First-principles data

Formula; Symmetry; Case; Functional; Remark; Result; experimental value
BeZnSn2P2As2; P1; -; GGA-PBEsol; -; computed smallest direct gap 0.741 eV; -
Ag1 Ti1 Zr1; P4/nmm; -; r2SCAN-L; -; density of states within about 0.2 eV of the Fermi level 0.693 states/eV per atom; -
Ag2 F6 Rb1 Rh1; R-3; -; r²SCAN; -; computed smallest direct gap 2.290 eV; -
As4 Ba3 Zn2; C2/m; on the lattice of Ba3Zn2P4; GGA-PBEsol; -; computed band gap 0.00 eV; -
S2 Sn1; R-3m; +0.8% biaxial strain in the (0001) plane; r2SCAN+D3(BJ); -; "lattice constant a 3.689 Å; lattice constant c 53.28 Å; density 4.353 g/cm³; mean distance to the nearest neighbour 2.577 Å; shortest distance from Sn to its first shell of neighbours 2.577 Å; longest distance from Sn to its first shell of neighbours 2.577 Å"; "unstrained S2 Sn1 (berndtite, P-3m1): density 4.5 g/cm³ (synthetic); unstrained S2 Sn1 (rhombohedral R-3m): a = 3.64, c = 53 Å"
Sc2ZrN2; Immm; -; GGA-PBEsol; -; "longitudinal speed of sound in a polycrystal 7.848 km/s; transverse speed of sound in a polycrystal 4.665 km/s; elastic Debye temperature 640.5 K"; -
H6 Ir1 Na1 Zn1; F-43m; -; TASK; -; mean electron mass 0.61 m_e; -
Cd1 Rh2 Zr3; Fmmm; on the lattice of Rh2CdIn3; PET-MAD-S 1.6 (machine-learned potential); -; lowest optical phonon at the zone centre (negative if imaginary) -110.4 cm⁻¹; -
Hg1 Pb4 S2 Se3; R3m; -; optB88-vdW; -; computed band gap 0.52 eV; -
Sc2SbTe; P-6m2; on the lattice of Sc2SbSe; r²SCAN; -; phonon-limited resistivity at 300 K 17.8 μΩ cm; -
Co1 Ni4; Immm; -; GGA-PBEsol; -; volume 10.4 Å³/atom; -
Al1 Ga1 Se5; I-4; -; HSE; -; computed smallest direct gap 2.467 eV; -
As1 Bi1 K2 Li4; Pmm2; -; GGA-PBEsol; -; energy of formation -0.53 eV/atom; -
Al1 La3 S6; P3m1; -; SCAN0; -; volume 24.6 Å³/atom; -
Ge1 Sc2 Te4; R3m; -; TM; -; density of states within about 0.2 eV of the Fermi level 0.215 states/eV per atom; -
Au1 I4 Rb5; I4/mmm; -; r²SCAN; without LO-TO splitting; top optical phonon 91 cm-1; -
O3 Sc1 Y1; R-3; on the lattice of ScInO3; GW (G0W0 from r2SCAN); -; computed band gap 6.57 eV; O3 Sc1 Y1 (amorphous): band gap 6.0 eV (film)
Ag3SbO4; P-43n; +2% uniaxial strain along [110]; r²SCAN; without LO-TO splitting; top optical phonon 683 cm-1; -
Cu1 Li1 P6 Si4; Cm; -; TM; -; energy of formation -0.23 eV/atom; -
C54 TiGe2; Fddd; -; LDA; without LO-TO splitting; top optical phonon 323 cm-1; -
I3 Rb2 Tl1; Immm; +1.5% biaxial strain in the (001) plane, other dimensions held; GGA-PBEsol; -; computed band gap 3.25 eV; -
CsNa2Sb; R3m; -; MACE-MPA-0 (machine-learned potential); -; volume 44.5 Å³/atom; -
Ga2 Ge1 In1; Pmmm; -; HSE12; doubtful: the k-mesh, or the interpolation on it, may be too coarse; "density of states within about 0.2 eV of the Fermi level 0.373 states/eV per atom; mean Fermi velocity 9.338 10⁵ m/s"; -
Ga1 In1 S1 Se1; Pm; -; r²SCAN; -; "mean distance from S to its nearest neighbour 2.278 Å; mean distance from Se to its nearest neighbour 2.384 Å"; -
Cs2RbRhF6; R-3; -; PET-MAD-S 1.6 (machine-learned potential); doubtful; "elastic constant C44 26.67 GPa; highest zone-centre vibration of the computed cell 528.4 cm⁻¹; energy of mixing from Cs3RhF6 and Rb3RhF6 in the R-3 structure -34.59 meV/atom; Poisson's ratio (Hill average) 0.318; longitudinal speed of sound in a polycrystal 3.578 km/s; transverse speed of sound in a polycrystal 1.848 km/s"; -
Ir1 Pt1 Rh2; I4/mmm; -; GGA-PBEsol; -; "resistivity times mean free path, ρλ (mean over directions) 4.481 10⁻¹⁶ Ω m²; resistivity times mean free path, ρλ (in the basal plane) 4.091 10⁻¹⁶ Ω m²; resistivity times mean free path, ρλ (along c) 5.538 10⁻¹⁶ Ω m²; Poisson's ratio (Hill average) 0.267; longitudinal speed of sound in a polycrystal 5.606 km/s; transverse speed of sound in a polycrystal 3.160 km/s"; -
K1 O1 Rb1; P42/mmc; -; MS-B86bl; -; mean electron mass 0.39 m_e; -
Mo1 Nb1 Pd1; P4/nmm; +2% biaxial strain in the (001) plane; HSE; -; computed band gap 0.00 eV; -
SrPbFeBiO6; F-43m; -; GGA-PBEsol; not the ground state; "density of states within about 0.2 eV of the Fermi level 0.233 states/eV per atom; spin polarisation near the Fermi level -89.13 %; largest spin moment on one atom 2.350 μB"; -
Hg2 S1 Se4 Zn3; R3m; +3.6% biaxial strain in the (11-20) plane; r²SCAN; -; "lattice constant a 4.184 Å; lattice constant c 52.57 Å; density 6.112 g/cm³; mean distance to the nearest neighbour 2.513 Å; shortest distance from S to its first shell of neighbours 2.359 Å; longest distance from S to its first shell of neighbours 2.596 Å"; -
Sr6ZrO8; Fm-3m; -; GGA-PBEsol; -; static permittivity 14.8; -
ordered LaAl0.5Ga0.5; C2; -; SCAN; -; computed band gap 0.00 eV; -